Simulation summary

SrWS4 (I4_1/a) was studied in HSE06, where its volume equals 26.6 Å³/atom.
Sc8Zr2ZnHg (I4/mmm) was studied in HSE06, where its volume equals 23.4 Å³/atom.